Compound, Symmetry, Case, Theory, Remark, Result
Pt2Mo-type VNi₂, -, "(1 0 0) surface, 6.3 Å film", PBEsol, -, mean density of states in a window of roughly ±0.2 eV centred on EF 1.247 states/eV per atom
Hf2Te3S3, Pm, "sheet, 3 layers", PBE+D3(BJ), doubtful, mean density of states in a window of roughly ±0.2 eV centred on EF 0.160 states/eV per atom
CuAl₅ intermetallic, -, "(001)-oriented slab, about 13 Å thick ({111} on the underlying cubic axes)", RPBE, -, mean density of states in a window of roughly ±0.2 eV centred on EF 0.377 states/eV per atom
VO₂(R), -, "(1 0 0) surface, 9.2 Å film", PBE, -, mean density of states in a window of roughly ±0.2 eV centred on EF 0.409 states/eV per atom; spin polarization P close to the Fermi level 97.90 %; highest spin moment of any atom 1.002 μB
NaTl-type LiCd, -, "(1 1 1) surface, 3.8 Å film", LDA (VWN), doubtful, mean density of states in a window of roughly ±0.2 eV centred on EF 0.297 states/eV per atom
tetragonal Pt₂Si, -, -, LDA, -, mean density of states in a window of roughly ±0.2 eV centred on EF 0.249 states/eV per atom; avg. Fermi velocity vF 10.59 10⁵ m/s
B2 MgSc, Pm3̄m, "(1 1 0) surface, 12.6 Å film", PBEsol, -, mean density of states in a window of roughly ±0.2 eV centred on EF 1.373 states/eV per atom
Ni2SiGe, Pmc21, "(010) surface, 5.7 Å film", PBEsol, -, mean density of states in a window of roughly ±0.2 eV centred on EF 0.627 states/eV per atom
tantalum molybdenum selenide (TaMoSe₄), Cm, "nanosheet, 1 layer", PBE, -, mean density of states in a window of roughly ±0.2 eV centred on EF 0.598 states/eV per atom
TaSnS₂Se₂, Pm, -, PBEsol, -, mean density of states in a window of roughly ±0.2 eV centred on EF 0.409 states/eV per atom
calcium palladium germanide (CaPd₂Ge₂), I4/mmm, "(1 0 0) surface, 8.5 Å film", MS2, -, mean density of states in a window of roughly ±0.2 eV centred on EF 0.527 states/eV per atom
Co, Fd3̄m, "(0 0 1) surface, 4.3 Å film", PBEsol, -, mean density of states in a window of roughly ±0.2 eV centred on EF 1.363 states/eV per atom; spin polarization P close to the Fermi level -76.55 %; highest spin moment of any atom 1.854 μB